Calculated properties

When SrNiSnGe2 (strontium nickel tin germanide) (I4mm) is calculated with PBEsol, the basal-plane ρλ is 12.70 10⁻¹⁶ Ω m², the ρλ product along [001] is 20.11 10⁻¹⁶ Ω m², the Hill-averaged Poisson ratio is 0.310, the polycrystalline longitudinal sound velocity is 4.278 km/s, the polycrystalline shear wave velocity is 2.243 km/s and the θD from elastic constants is 273.2 K. When NaLi2ScP2 (sodium lithium scandium phosphide) (P-3m1) is calculated with HSE06, the volume is 16.7 Å^3/atom. When Zn2HgBiI3 (zinc mercury bismuth iodide) (Pm) is calculated with HSE06, the calculated direct gap Eg,dir is 0.308 eV and the harmonic mean of the directional hole effective masses is 0.088 m_e. When Sr3SSe2 (P-3m1) is calculated with PBEsol, the elastic stiffness constant C13 is 32.53 GPa, the elastic stiffness constant C33 is 78.16 GPa, the elastic stiffness constant C44 is 39.53 GPa, the Hill-averaged Poisson ratio is 0.234, the polycrystalline longitudinal sound velocity is 4.517 km/s and the polycrystalline shear wave velocity is 2.660 km/s. When ordered Si0.5Sn0.25Ge0.25 (Cc) is calculated with HSEsol, the calculated direct gap Eg,dir is 0.981 eV. When Hf2VS3Se3 (P3m1) (using the Hf2SnS3Se3 cell parameters) is calculated with HSE06, the net magnetization is 0.11 μB per atom. We ran HSE06 on LaMnSi (P4/nmm) (remark: doubtful) and found that its ΔHf is -0.57 eV atom⁻¹. We ran r2SCAN on Mg2Si2PSbAs2 (C2) ((001) biaxial strain, ε = -3%) and found that its calculated band gap Eg is 1.11 eV. We ran PBEsol on intermetallic Sr2Pd (I4/mmm) and found that its elastic stiffness constant C44 is 10.12 GPa, its Drude ħω_p (rms average over x, y and z) is 3.024 eV, its ħω_p,ab is 2.737 eV, its intraband plasma frequency ωp (E ∥ c) is 3.529 eV, its direction-averaged ρλ is 27.83 10⁻¹⁶ Ω m² and its basal-plane ρλ is 32.27 10⁻¹⁶ Ω m². When intermetallic CuAu2BiIn (P3m1) is calculated with r2SCAN, the lowest zone-center optical phonon frequency (negative if imaginary) is 27.81 cm^-1. We ran PBEsol+DMFT on intermetallic HfCo2Au (P4/mmm) and found that its max. long-lived d moment (PM state) is 0.373 μ_B, its largest instantaneous d-shell magnetic moment is 1.444 μ_B and its mass enhancement m*/m is 1.728. We ran MACE-MPA-0 (machine-learned potential) on AgO (silver oxide) (P42/mmc) (remark: without LO-TO splitting) and found that its highest phonon wavenumber at q = 0 (without LO–TO splitting) is 413 cm^-1.